DFT results

TaW3Ni2 (Cmmm) by r2SCAN meta-GGA => density of states within about 0.2 eV of the Fermi level 0.640 states/eV per atom, shear modulus (Hill average) 101.8 GPa, Young's modulus (Hill average) 271.1 GPa, Poisson's ratio (Hill average) 0.332, longitudinal speed of sound in a polycrystal 4.973 km/s, transverse speed of sound in a polycrystal 2.496 km/s
Ca2AuCu4As3 (P-4m2), +2.4% biaxial strain in the (001) plane by optB88-vdW => density of states within about 0.2 eV of the Fermi level 0.324 states/eV per atom
YZnPTe (R-3m) by DFT-LDA => density of states within about 0.2 eV of the Fermi level 0.061 states/eV per atom
Mo3Pt2Cu3 (R32) by DFT-LDA => density of states within about 0.2 eV of the Fermi level 0.550 states/eV per atom
fcc In by WC => density of states within about 0.2 eV of the Fermi level 0.435 states/eV per atom, mean Fermi velocity 14.72 10⁵ m/s
Ba2RuFeO6 (Fm-3m) by rev-vdW-DF2+U+SOC => density of states within about 0.2 eV of the Fermi level 0.476 states/eV per atom, largest spin moment on one atom 4.157 μB, largest orbital moment on one atom, in size 0.038 μB
SiPd2 (I4/mmm), +2.25% shear strain between [100] and [001] by SCAN => density of states within about 0.2 eV of the Fermi level 0.334 states/eV per atom
Ta2Ir (I4/mmm) by DFT (PBEsol) => density of states within about 0.2 eV of the Fermi level 0.931 states/eV per atom, mean Fermi velocity 3.820 10⁵ m/s